Simulation summary

| Formula | Space group | Theory | Remark | Result |
|---|---|---|---|---|
| F4̄3m InSb(111)B/R3̄c Al₂O₃(0001) stack, lattice match 3 | - | r²SCAN+rVV10 | - | work of separation 1.09 J/m²; shortest distance across 2.18 Å; interface dipole -0.847 eV |
| Ca₂AlTaO₆ | P2₁/c, no. 14 | r²SCAN | - | smallest cell that fits 4H-SiC(0001) within 2% 49 Å²; strain at the best simple match to 4H-SiC(0001) 13.5 % |
| Pna2₁ ZnGeN₂(100)/C2/c BiVO₄(110) heterojunction, lattice match 4 | - | r²SCAN+rVV10 with HSE06 band edges | - | valence offset (film less substrate) 0.591 eV; conduction offset (film less substrate) 0.717 eV |
| Fm3̄m K₂SiF₆(110)/Pnma LaInO₃(100) heterojunction | - | r²SCAN+rVV10 with HSE06 band edges | - | valence offset (film less substrate) -4.89 eV; conduction offset (film less substrate) 0.964 eV |
| Fm3̄m Au(111)/P4/mmm K₂PtCl₄(001) stack | - | r²SCAN+rVV10 | this method failed a lab check: work of separation | work of separation 0.237 J/m² |
| R3̄m MgAl₂Se₄(0001)/Pn3̄m Ag₂O(100) stack | - | r²SCAN+rVV10 | - | work of separation 0.573 J/m²; shortest distance across 2.72 Å; interface dipole -0.442 eV |
| 1L-MgPSe₃/1L-ZnPS₃ | - | r²SCAN+rVV10 with HSE06 band edges | this method failed a lab check: barrier for holes | hole barrier from the lower sheet into the upper -0.186 eV |
| junction between Si and Si₀.₄₃₇₅Ge₀.₅₆₂₅, (001) orientation, at the in-plane lattice constant of Si₀.₄₃₇₅Ge₀.₅₆₂₅ | - | HSE06 + SOC | - | electron barrier from the first layer into the second 0.503 eV; hole barrier from the first layer into the second -0.295 eV; calculated first layer's gap 0.750 eV; calculated second layer's gap 0.958 eV |